SnZrSe₄ (Imm2), T = 600 K / r2SCAN+rVV10 / median speed (heat carriers along the worst direction): 1.3 km/s / median lifetime (heat carriers along the worst direction): 18 ps
HoCsSiS₄ (P2₁2₁2₁), T = 600 K / r2SCAN+rVV10 / median speed (heat carriers along the worst direction): 1.1 km/s / median lifetime (heat carriers along the worst direction): 6.4 ps